First-principles data

1. adsorbed BO on Mo(110): r2SCAN+rVV10//rev-vdW-DF2 (remark: the same calculation in rev-vdW-DF2 missed its lab check) formation energy relative to BH3(g), H2O(g) and H2(g) -2.66 eV
2. hydroxylated monoclinic HfO2(-111) surface (2.3 terminal OH/nm², 2.3 bridging OH/nm²), O atom (bonded to C and Si) of intact adsorbed (3-aminopropyl)triethoxysilane, adsorbate coverage of 0.76 per nm²: r2SCAN ΔSCF on r2SCAN+rVV10 geometries (remark: its lab check passed, but had no case like this; partly dissociated, with a bond stretched by over 18%; a bond of the surface opens) E_B(O 1s) (adsorbate-free surface E_vac = 0, calibrated to one experimental line) 536.54 eV, O 1s core-level shift with respect to the substrate line 1.34 eV, initial-state term of ΔE_B(O 1s) relative to the substrate line 0.13 eV, O 1s XPS shift due to final-state effects, measured from the substrate's own peak 1.21 eV
3. reaction Pt(acac)* + H* → Pt* + Hacac* on Pt(111), Hacac: acetylacetone (enol), acac: acetylacetonate: RPBE//rev-vdW-DF2 (remark: the saddle is only one stage's, and another may be higher; DFT didn't follow the whole path) activation barrier with respect to the separately adsorbed reactants 1.48 eV
4. monoclinic CuZr2 in C2/m, structure optimized with r2SCAN, axes chosen so that a > c > b: r²SCAN ⟨v_F⟩ 2.89 ×10⁵ m/s
5. rock-salt ZrN(001) / bcc Mo(110) junction, bottom-up sequence, lattice matching 4:6 (surface cells), largest strain 1.5%, in-plane rotation of close-packed rows 11° per successive crystal: PBEsol (remark: the same calculation in r2SCAN missed its lab check; an idealized interface) Mo-on-ZrN work of adhesion 2.53 J/m^2
6. amorphous Si2N2O surface terminated with 1.7 NH2, 3.4 OH and 3.4 NH groups per nm², reaction O-H* + B2H6 → O-BH2* + BH3* + H2 (with further changes of bonds), 1.18 nm² supercell: HSE06-D3(BJ)//r2SCAN+rVV10 (remark: not checked against measurements; its edge-sharing tetrahedra may be unusually reactive; one patch of a glass that a learned potential made; other bonds change too; the gaseous product is hardly bound there; the slab has a lower form) reaction energy with the products still adsorbed, referenced to the separated reactants -0.15 eV
7. Rh(111) (one adatom), reaction Rh(hfac)2* + Hhfac(g) → Rh(hfac)3* + 0.5 H2(g) at the added Rh atom (originally bonded to 3 Rh), 1.55 nm² surface cell: rev-vdW-DF2//r2SCAN+rVV10 (remark: not checked against measurements; a state may be metastable; crowded by its periodic images; its electronic state is in doubt; r2SCAN+rVV10's magnetism here may be an artefact) energy change on ligand uptake -0.48 eV
8. gaseous Fe(CO)3(OH2), name: aquatricarbonyliron: r2SCAN-D4//ωB97X-D3(BJ) (remark: not checked against measurements) vertical ionization potential 7.68 eV, EA (vertical) 0.60 eV
9. gas-phase dissociation HfCpMe3⁺ → HfCpMe2⁺ + CH3: ωB97M-V//ωB97X-D3(BJ) (remark: not checked against measurements) ΔE_diss(0 K) 0.95 eV
10. Ca3Pd in Pnma, r2SCAN structure, axes c < a < b: r2SCAN+SOC ⟨v_F⟩ 4.08 ×10⁵ m/s
11. cubic carbon (C) in Fd-3m, As_i defect, lowest-energy state along the hop path: PBEsol (remark: the same calculation in r2SCAN missed its lab check) ΔV_rel (q = +1, E_F = E_V) 21.0 Å^3, defect relaxation volume in charge state +1 at E_F = E_CBM 21.8 Å^3
12. diamond cubic elemental silicon in Fd-3m, (O_i–C_i) defect complex, charge +1, spin 1/2, about Cs symmetry, nucleus: O with 3 Si at 1.77 to 1.84 Å, part of the defect, 2.53 Å from the atom with the most spin: r2SCAN on HSE06 geometries (remark: sensitive to the k-mesh; in a test radical the isotropic part was over 25% off the all-electron value) a_iso(¹⁷O) 3.08 MHz, b(¹⁷O) in A∥ = a + 2b 0.38 MHz
13. the third intermediate in the aqueous cleavage of the Ge-O bond of Ge(OH)2F-OGe(OH)3 (a cluster model of GeO2) by acid hydrolysis with H3O⁺, 3 further explicit waters, etchant at 1 mol/L, associative path; at this point: adduct: B3LYP-D4/C-PCM Ge–O(leaving group) distance 2.027 Å
14. gold cluster containing 4 atoms, supported on tantalum(110), lowest total energy among the structures sampled, no cluster-surface reaction: RPBE (remark: the same calculation in r2SCAN+rVV10 missed its lab check) energy released per atom when isolated adatoms aggregate into the cluster (positive if exothermic) -0.09 eV, dissociation energy for loss of one atom as an isolated adatom -0.10 eV, energy per atom relative to the bulk metal -1.13 eV, mean adsorption energy per atom relative to free atoms (positive = exothermic) 3.59 eV, splitting energy into 2-atom + 2-atom adsorbed clusters -0.09 eV
15. amorphous In-Ga-Zn oxide (In:Ga:Zn = 1:3:6), O atom (neighbours Zn at 1.88 Å (which has 3 O), Ga at 1.97 Å (4 O), Zn at 2.04 Å (4 O), Zn at 2.07 Å (4 O); 2.38 Å from the defect) at an O vacancy (charge +2; the missing O was bonded to 1 Ga and 3 Zn; nearest metals Ga at 2.1 Å, Zn at 2.4 Å, Zn at 2.4 Å, Zn at 2.6 Å and Zn at 2.9 Å): HSE06 on r2SCAN geometries (remark: such values missed their lab check; a learned potential made the glass; includes a lasting rearrangement of the glass) ¹⁷O quadrupole coupling constant (C_Q) 1.57 MHz, η_Q 0.25
16. amorphous In-Ga-Zn-O (In:Ga:Zn = 1:2:1), hydroxyl's O at an O vacancy holding two H (charge +2): r2SCAN ΔSCF (remark: a learned potential made the glass; without the cell's charged background, about 0.2 eV higher per unit of positive charge; some sites include a lasting rearrangement of the glass) O 1s XPS binding-energy shift from the element's mean in the defect-free film (4-site average) 1.39 eV, O 1s core-level shift (CLS) from the mean O 1s BE of the defect-free film, minimum across 4 sites 0.86 eV, O 1s core-level binding energy shift relative to the O average in the defect-free film (maximum over 4 sites) 2.08 eV
17. Hf0.5Zr0.5O2:(In,Nb) in the polar Pca2₁ phase, on 12.5% and 12.5% of cation sites respectively, zero stress, single Hf12Zr12In4Nb4O64 SQS, homogeneous polarization switching via the tetragonal phase: r2SCAN+rVV10 mean anion–cation relative displacement 0.566 Å, mean effective charge of an anion over its switching displacement -1.97 e
18. H-terminated Si0.5Ge0.5(100)-(2×1) (one H per dimer atom), C atom (in C5H11O2; bonded to H, 2 O and C) of reacted tBuCOOH (turned into C5H11O2 (with H from the slab, on Si)), adsorbate coverage of 0.82 per nm²: HSE06 ΔSCF on r2SCAN+rVV10 geometries (remark: not checked against measurements; one random arrangement of the alloy; other products may be lower) core-level C 1s binding-energy shift (relative to C bonded to 2 O and C in gaseous tBuCOOH) -2.43 eV
19. Cl/RuAl(110) with 16.0 Cl atoms nm⁻² adsorbed on the originally clean surface, 1.00 nm² surface cell: RPBE//r2SCAN+rVV10 (remark: a rebuilt layer, which a real surface needn't reach; r2SCAN+rVV10 missed its lab check on level shifts; r2SCAN+rVV10's magnetism here may be an artefact) φ 7.14 eV, work function change relative to the unmodified surface 2.56 eV
20. MoO2Br2(a) → MoO2Br(a) + Br(a) on the Si-terminated (110) face of Mo3Si: r2SCAN+rVV10//rev-vdW-DF2 (remark: the same calculation in rev-vdW-DF2 missed its lab check; it probably has a faster way to split) activation energy (E_a) relative to the adsorbed reactant state 0.57 eV, E_a,app (from the gas-phase reactant) -3.05 eV
21. CH3C(O)CHCHCHCH* dissociation to CH3C(O)CHCHCHC* + H* at the (0001) surface of ruthenium: harmonic transition-state theory on r2SCAN+rVV10//rev-vdW-DF2 (remark: the same calculation in rev-vdW-DF2 missed its lab check on barriers) log₁₀ of the forward rate constant k_f (s⁻¹) at 200 °C 11.4, log₁₀ of the forward rate constant k_f (s⁻¹) at 300 °C 11.7, log₁₀ of the forward rate constant k_f (s⁻¹) at 400 °C 11.9, log10 of the backward rate constant in site⁻¹ s⁻¹ at 300 °C and unit coverages 8.2
22. Bi(NMe2)3 adsorbed on bare Cu(111), molecular adsorbate, areal density 0.67 nm⁻²: r2SCAN+rVV10 (remark: this method missed its lab check; partly dissociated, with a bond stretched by over 18%; at best metastable, as a reacted form is lower in r2SCAN+rVV10) electronic adsorption energy ΔE_ads, exothermic negative -2.45 eV
23. α-quartz silicon dioxide in P3221, (v_Si–v_O) defect complex, charge +1, spin 1/2, about C1 symmetry, nucleus: Si with 4 O at 1.58 to 1.89 Å, 2.84 Å from the atom with the most spin: HSE06 (remark: this charge is never the stable one) Voronoi spin population of the atom -0.001 electrons, N_s↑ − N_s↓ in the atom's PAW sphere -0.001 electrons, p-orbital spin population in the atom's PAW sphere -0.002 electrons, atomic d spin population ρ_d (PAW sphere) 0.001 electrons
24. amorphous In-Ga-Zn oxide (In:Ga:Zn = 1:1:4), H atom (of a hydroxyl; nearest O at 1.011 and 1.57 Å; its O has Zn at 2.01 Å (which has 4 O), Zn at 2.12 Å (4 O), In at 2.14 Å (5 O)) at interstitial H (charge +1; as a hydroxyl; nearest metals Zn at 2.3 Å, Zn at 2.4 Å, Zn at 2.4 Å, In at 2.5 Å and Zn at 2.6 Å): HSE06 on r2SCAN geometries (remark: such values missed their lab check, which had only other elements; a learned potential made the glass; includes a lasting rearrangement of the glass) electric quadrupole coupling constant C_Q of the ²H nucleus 0.165 MHz, η_Q 0.07
25. beta-gallia in C2/m, N_O defect, charge +2, spin 1/2, on the O site with 3 Ga at a mean 1.91 Å, about C1 symmetry, nucleus: N with 1 O at 1.35 Å and 2 Ga at 1.95 to 2.10 Å, part of the defect and with the most spin: HSE06 p-orbital spin population in the atom's PAW sphere 0.463 electrons
26. gaseous CuH⁻, doublet, anion of: copper monohydride: ωB97X-D3(BJ) Cu partial atomic charge (Hirshfeld) -0.67 e, H partial atomic charge (Hirshfeld) -0.33 e, Hirshfeld ρ_s(Cu) 0.90, Hirshfeld ρ_s(H) 0.10
27. isolated Ru atom on 2×1-reconstructed Ge(100) with each dimer atom capped by one H, any adsorbate–surface reaction included: rev-vdW-DF2 (remark: the same calculation in r2SCAN+rVV10 missed its lab check; it reacts with the surface, and a lower structure may well be missing) adsorption energy relative to the isolated gas-phase atom (positive = exothermic) 4.97 eV
28. B3 aluminium arsenide, K_Al defect: r²SCAN Bader charge on K for defect charge state q = +1 0.73 e, Bader charge on K for defect charge state q = 0 0.72 e, Bader charge on K for defect charge state q = -2 0.70 e
29. the gas-phase dissociation SbF2Cl → SbFCl + F: B2GP-PLYP-D3(BJ)//ωB97X-D3(BJ) (remark: not checked against measurements) bond dissociation energy D_0 4.76 eV
30. amorphous In-Ga-Zn-O (In:Ga:Zn = 3:1:1), In atom (bonded to 6 O; 3.09 Å from the defect) at an O vacancy holding two H (charge +2; as one H on metal and a hydroxyl; the missing O was bonded to 3 In; nearest metals In at 1.8 Å, In at 2.5 Å, In at 2.7 Å, Zn at 3.3 Å and In at 3.5 Å): LAK on r2SCAN geometries (remark: such values missed their lab check, which had only other elements; a learned potential made the glass) ¹¹⁵In quadrupolar coupling constant C_Q 262 MHz
31. gas-phase dissociation GeCl2(OtBu) → GeCl2 + OtBu: B2GP-PLYP-D3(BJ)//ωB97X-D3(BJ) (remark: not checked against measurements) bond dissociation energy D_0 1.88 eV
32. clean AlN(10-10) surface, surface Al atom (bonded to 3 N, and to O of the adsorbate; 0.1 Å below the adsorbate-free surface's top heavy atom) beside intact adsorbed acetylacetone (enol), adsorbate coverage of 1.08 per nm²: PBEsol ΔSCF on r2SCAN+rVV10 geometries (remark: its lab check passed, but had no case like this; its calibration, in a metal, may not carry over; at best metastable, as a reacted form is lower) E_B(Al 2p3/2) (adsorbate-free surface E_vac = 0, calibrated to one experimental line) 78.00 eV